Computed values

Crystal; Symmetry; Case; Method; Remark; Result
MoPd2; Cmcm; (100) face, thickness t = 8.2 Å; SOGGA; -; N(E) within ~0.2 eV of EF 1.319 states/eV per atom
Ti2IrGe2; P4/mnc; (100) face, thickness t = 9.6 Å; HSE06; -; N(E) within ~0.2 eV of EF 0.315 states/eV per atom
Fe3As; P63/mmc; (0001) face, thickness t = 10.5 Å; BEEF-vdW; -; "N(E) within ~0.2 eV of EF 0.667 states/eV per atom; spin polarization near the Fermi level -17.94 %; maximum site-projected spin moment 2.643 Bohr magnetons"
Y2Ni3; Cmce; (110) face, thickness t = 6.6 Å; r2SCAN; -; N(E) within ~0.2 eV of EF 0.731 states/eV per atom
CeTeCl; P4/nmm; -; TM; -; "N(E) within ~0.2 eV of EF 1.778 states/eV per atom; spin polarization near the Fermi level 99.27 %; maximum site-projected spin moment 0.973 Bohr magnetons"
Au2GeSb; R-3m; (11-20) face, thickness t = 7.9 Å; HISS; -; N(E) within ~0.2 eV of EF 0.361 states/eV per atom
Ti8In; I4/mmm; (001) face, thickness t = 3.9 Å; HISS; -; N(E) within ~0.2 eV of EF 0.545 states/eV per atom
SrCuPtGe2; I-4m2; (100) face, thickness t = 8.6 Å; HSE06; -; N(E) within ~0.2 eV of EF 0.350 states/eV per atom
GdPt2Si2; P4/nmm; (100) face, thickness t = 8.3 Å; r2SCAN; -; "N(E) within ~0.2 eV of EF 0.304 states/eV per atom; spin polarization near the Fermi level 15.22 %; maximum site-projected spin moment 6.813 Bohr magnetons"
CaCu3; R-3m; (11-20) surface, 8.2 Å film; PBEsol; doubtful; N(E) within ~0.2 eV of EF 0.471 states/eV per atom
NbO-type WN; -; (110) face, thickness t = 6.7 Å; HSE06; -; N(E) within ~0.2 eV of EF 0.406 states/eV per atom
Sr2Cu3O5; Cmmm; -; HSE06; -; N(E) within ~0.2 eV of EF 0.251 states/eV per atom